Simulation summary

[PBEsol] Nb₂Ta (space group Cmmm, orthorhombic): volume = 18 Å³ per atom
[r2SCAN] Ti2C, (100) film, about 10 Å thick, with Zr for the outermost Ti: density of states within about 0.2 eV of the Fermi level = 0.636 states/eV per atom, spin polarisation near the Fermi level = 6.84 %, largest spin moment on one atom = 0.242 μB
[PBEsol] NiCoTi₂Si₂ (space group Pmc2₁, orthorhombic): bulk modulus = 193 GPa
[r2SCAN] CrNbCN (space group P4/mmm), O substituting for N, 1 in 8: lattice constant a = 3.111 Å, lattice constant c = 4.265 Å, mean distance from the doped site to its 6 nearest neighbours = 2.257 Å, change in volume per atom = 0.372 %
[HISS] Ba4PdZn3 (space group Pmm2), neutral Pd vacancy, 32-atom cell: density of states within about 0.4 eV of the Fermi level = 0.734 states/eV per atom
[r2SCAN] Cu₆Pt (space group R3̄m, rhombohedral), point defect Ag_Pt, 1 in every 4 substituted: density of states within about 0.4 eV of the Fermi level = 0.287 states/eV per atom
[PBEsol+DMFT] Co₁₂NbTa₃ (space group P6̄m2, hexagonal) (remark: doubtful: the result may have an error that comes from the set-up or the analysis): largest instantaneous moment of a d shell = 1.733 μB
[r2SCAN] AuURbTe₃ (space group Cmcm, orthorhombic), (110) face, 8.3-Å-thick slab: net magnetic moment = 0.3 μB per atom